Calculated properties

At the r2SCAN with HSE06 band edges level, interstitial oxygen (O_i) in Sr3Ga2O6 (I4/mmm) (remark: further charges may be stable) shows a zero-phonon line (ZPL) for electron capture at q = -1 of 1.99 eV, a relaxation energy E_rel (electron capture, initial charge -1) of 0.97 eV, a mean phonon energy ħω for electron capture at q = -1 of 55 meV, a S (Huang–Rhys, lower bound) for e⁻ capture at q = -1 of 17.5, a classical barrier for nonradiative electron capture in the -1 charge state of 0.27 eV and a PL band maximum ħω_max for radiative capture of a CBM electron in charge state -1 of 1.02 eV. According to r2SCAN, a pair made of an aluminum-on-zirconium substitution and a lanthanum-on-zirconium substitution (AlZr–LaZr) in baddeleyite (ZrO2) (remark: the host may rearrange around Al_Zr–La_Zr(0)) has a metastable acceptor level (0/-) above Ev of 0.88 eV.